1. SrCuO2, (100) surface slab, ~9 Å thick, outermost Cu replaced by Co: optB88-vdW net spin moment 0.17 μB per atom
2. NpPt (Cmcm), (010) facet, d_slab = 15.4 Å: DFT (LDA) net spin moment 1.97 μB per atom